[PBEsol on HSE06 geometries] bixbyite indium oxide, complex of Zn at the In position and N at the O position, charge +2, spin 1, on the In site with 6 O at a mean 2.19 Å, about C1 symmetry, nucleus: In with 5 O at 2.09 to 2.18 Å, 2.68 Å from the atom with the most spin (remark: the isotropic part lacks core polarization): Fermi contact hyperfine parameter a of ¹¹⁵In = 4.94 MHz, axial hyperfine parameter b for indium-115 (with A∥ = a + 2b) = 5.39 MHz